First-principles data

orthorhombic La<sub>2</sub>Ru<sub>2</sub>Al (Immm) by r²SCAN -> unit-cell parameter a 4.010 angstrom, b 6.137 angstrom, c-axis lattice parameter 8.909 angstrom
CsPH (P1), K substituting for Cs (10-fold site), 1 in 12 by r²SCAN -> unit-cell parameter a 5.505 angstrom, b 6.415 angstrom, c-axis lattice parameter 6.556 angstrom, average distance from the impurity site to the 10 nearest atoms 3.369 angstrom, relative change in volume per atom -2.026 %
L12 Pt<sub>3</sub>Ag (Pm-3m) by r²SCAN -> unit-cell parameter a 3.968 angstrom [measured: a = 3.9 Å (AuCu3 I type (L1_2))]
tetragonal Cu<sub>4</sub>MnSe<sub>4</sub> (I-42m) by r²SCAN -> unit-cell parameter a 5.570 angstrom, c-axis lattice parameter 11.25 angstrom, mass density 5.946 g cm⁻³, mean NN distance 2.416 angstrom, shortest interatomic distance 2.403 angstrom
monoclinic Rb<sub>3</sub>KAg<sub>2</sub>Sb<sub>2</sub> (Pm), Ba substitutional on K, substituted fraction x = 1/4 by r²SCAN -> unit-cell parameter a 6.662 angstrom, b 6.470 angstrom, c-axis lattice parameter 7.133 angstrom, average distance from the impurity site to the 15 nearest atoms 4.042 angstrom, relative change in volume per atom 0.196 %
CuBS2 (I-42d), Pd substituting for Cu, 1 in 8 by r²SCAN -> unit-cell parameter a 5.041 angstrom, c-axis lattice parameter 8.940 angstrom, average distance from the impurity site to the 4 nearest atoms 2.332 angstrom, relative change in volume per atom 0.916 %
tetragonal LaNb<sub>2</sub>Al<sub>4</sub> (I4/mmm) by r²SCAN -> unit-cell parameter a 7.049 angstrom, c-axis lattice parameter 5.467 angstrom
monoclinic Sn<sub>2</sub>Ge<sub>3</sub>SSe<sub>4</sub> (Cm) by GGA-PBEsol (remark: doubtful: the cells may differ in a second way, such as a distortion that only some of them made, so their differences needn't come from the stated change) -> unit-cell parameter a 7.007 angstrom, b 3.997 angstrom, c-axis lattice parameter 16.63 angstrom, mean NN distance 2.689 angstrom
LaMnAl3 (R-3m), Co substituting for Mn, 1 in 7 by r²SCAN -> unit-cell parameter a 6.505 angstrom, c-axis lattice parameter 7.965 angstrom, average distance from the impurity site to the 6 nearest atoms 2.281 angstrom, relative change in volume per atom -0.612 %
tetragonal Sr<sub>3</sub>Ti<sub>2</sub>O<sub>6</sub> (I4/mmm) by r²SCAN -> unit-cell parameter a 3.908 angstrom, c-axis lattice parameter 20.07 angstrom, mass density 4.924 g cm⁻³, mean NN distance 2.114 angstrom, shortest interatomic distance 1.954 angstrom
Ba3Tb2O5Cl2 (I4/mmm), Br substituting for Cl, 1 in 4 by GGA-PBEsol -> unit-cell parameter a 4.407 angstrom, c-axis lattice parameter 24.93 angstrom, average distance from the impurity site to the 14 nearest atoms 3.507 angstrom, relative change in volume per atom 1.230 %
orthorhombic PtAgF<sub>4</sub> (Fmmm), Co substitutional on Pt, substituted fraction x = 1/4 by GGA-PBEsol -> unit-cell parameter a 8.009 angstrom, b 7.950 angstrom, c-axis lattice parameter 10.44 angstrom, average distance from the impurity site to the 4 nearest atoms 1.769 angstrom, relative change in volume per atom -1.481 %
tetragonal Sc<sub>8</sub>InS<sub>4</sub> (I4/m) by r²SCAN -> unit-cell parameter a 12.18 angstrom, c-axis lattice parameter 3.625 angstrom
monoclinic Sc<sub>4</sub>SeTe<sub>5</sub> (C2/m) by r²SCAN -> unit-cell parameter a 17.78 angstrom, b 4.059 angstrom, c-axis lattice parameter 8.279 angstrom
hexagonal WMo<sub>3</sub>S<sub>4</sub>Se<sub>4</sub> (P-6m2) by HSE06+D3 -> unit-cell parameter a 3.199 angstrom, c-axis lattice parameter 25.57 angstrom
monoclinic Cu<sub>2</sub>Al<sub>2</sub>SSe<sub>3</sub> (C2), Co substitutional on Cu, with 8.33% cobalt by HSE -> unit-cell parameter a 12.18 angstrom, b 5.579 angstrom, c-axis lattice parameter 5.556 angstrom, average distance from the impurity site to the 4 nearest atoms 2.430 angstrom, relative change in volume per atom 0.058 %